## trigonal Cd$_4$Hg$_2$STe$_5$ (space group P3m1)
Stillinger-Weber (force field) results
shear modulus (Hill average): 19.37 GPa
Young's modulus (Hill average): 50.92 GPa
elastic constant C11: 74.73 GPa
elastic constant C12: 33.66 GPa
elastic constant C13: 29.73 GPa
elastic constant C33: 75.79 GPa